According to r²SCAN, AuCoZr3 in C2/m has an interband ε2 at 3 eV of 14 and an interband ε2 at 5 eV of 7.9.
According to r²SCAN, Pt2PdBa2 in Immm has an interband ε2 at 0.5 eV of 41, an interband ε2 at 0.75 eV of 34, an interband ε2 at 1 eV of 27, an interband ε2 at 1.25 eV of 17, an interband ε2 at 1.5 eV of 14 and an interband ε2 at 2 eV of 11.
At the r²SCAN level, NiSc2 in Pnma shows an interband ε2 at 3 eV of 13 and an interband ε2 at 5 eV of 6.2.
At the r²SCAN level, NiNdC2 in Amm2 shows an interband ε2 at 3 eV of 10 and an interband ε2 at 5 eV of 5.7.
At the r²SCAN level, Fe2Ge in P-62m shows an interband ε2 at 3 eV of 10 and an interband ε2 at 5 eV of 10.
At the r²SCAN level, Cu2Y2B2CN in P4mm shows an interband ε2 at 3 eV of 6.5 and an interband ε2 at 5 eV of 5.1.
According to r²SCAN, InAu5Cu4 in P4/mmm has an interband ε2 at 3 eV of 7.9 and an interband ε2 at 5 eV of 4.7.
At the r²SCAN level, Zn3Au2AgSc2 in P-4m2 shows an interband ε2 at 0.5 eV of 78, an interband ε2 at 0.75 eV of 42, an interband ε2 at 1 eV of 32, an interband ε2 at 1.25 eV of 30, an interband ε2 at 1.5 eV of 20 and an interband ε2 at 2 eV of 8.6.
According to r²SCAN, Ga2Ti5Si2 in Cmce has an interband ε2 at 0.5 eV of 54, an interband ε2 at 0.75 eV of 36, an interband ε2 at 1 eV of 31, an interband ε2 at 1.25 eV of 25, an interband ε2 at 1.5 eV of 24 and an interband ε2 at 2 eV of 21.
According to r²SCAN, ScTiIn2 in P4/mmm has an interband ε2 at 0.5 eV of 24, an interband ε2 at 0.75 eV of 22, an interband ε2 at 1 eV of 21, an interband ε2 at 1.25 eV of 21, an interband ε2 at 1.5 eV of 24 and an interband ε2 at 2 eV of 15.
According to r²SCAN, Ca3Cu6Zn2 in Im-3m has an interband ε2 at 3 eV of 7.6 and an interband ε2 at 5 eV of 3.7.
At the r²SCAN level, GaHo in Cmcm shows an interband ε2 at 3 eV of 9.9 and an interband ε2 at 5 eV of 11.